tetragonal MoSi2 in I4/mmm, free-standing [100] nanowire (d = 1.26 nm), wire stoichiometry Mo10Si20, 30 atoms in the 1D unit cell, temperature 300 K, axial current flow by PBEsol + non-self-consistent spin-orbit coupling on rescaled r2SCAN geometries (remark: not checked against measurements) → Sharvin conductance 5.26 G₀, conductance per unit cross-section in the ballistic limit 0.327 ×10¹⁵ S/m², ratio of ballistic conductance per cross-sectional area to that of the bulk 2.79, conductivity relative to bulk at the same constant relaxation time 1.40
reaction IrH(PF3)4(g) + 1/16 chd(g) → Ir(s) + 4 PF3(g) + 3/8 CH4(g), chd: 1,3-cyclohexadiene by RPBE//rev-vdW-DF2 (remark: this method missed its lab check, putting depositions too far uphill) → reaction energy (electronic) 1.27 eV, reaction free energy at 200 °C with each gas at 1 bar -1.45 eV, reaction free energy at 300 °C with each gas at 1 bar -1.98 eV, reaction free energy at 400 °C with each gas at 1 bar -2.49 eV